InAlN$_{2}$ (indium aluminum nitride) [Pmn2$_{1}$, no. 31] was studied in DFT-LDA (remark: doubtful: it includes the strain energy of another functional's geometry), where its ΔE$_{f}$ equals -0.91 eV atom⁻¹. The (111) surface of PbF2 [Fm-3m] (3.5 Å film) was studied in GGA-PBE, where its mean nearest-neighbor separation equals 2.581 Å, its slab thickness between the outermost nuclei equals 1.639 Å and its minimum distance between any two atoms equals 2.581 Å. Within GGA-PBEsol, a (100) slab of SnSi$_{2}$ (tin silicide) [Imma, no. 74] (H-terminated 4.0 Å slab) is found to have an electron affinity of 3.52 eV. Within GGA-PBE, Si7C [Amm2] is found to have a density of states within about 0.4 eV of the Fermi energy of 0.112 states/eV per atom. VTaO$_{4}$ (vanadium tantalum oxide) [I-4m2, no. 119] was studied in SevenNet-l3i5 (machine-learned potential), where its B$_{0}$ equals 146 GPa. A (111) slab of Mg$_{3}$P$_{2}$ (magnesium phosphide) [Pn-3m, no. 224] (13.8 Å thick) was studied in revPBE+D3 (remark: doubtful: it includes the strain energy of another functional's geometry), where its surface energy γ equals 0.63 J m⁻². C substituting for N in wurtzite AlN [P63mc] (6.25% C) was studied in GGA-PBEsol, where its cell length a equals 3.137 Å, its c-axis lattice parameter equals 4.965 Å, its avg. dopant–NN distance (4 neighbors) equals 1.960 Å and its per-atom volume change ΔV/V$_{0}$ equals 1.089 %. The (110) surface of zinc-blende GaN [F-43m] (9.7 Å film) was studied in GGA-PBEsol (remark: doubtful: it includes the strain energy of another functional's geometry), where its surface energy γ equals 1.87 J m⁻².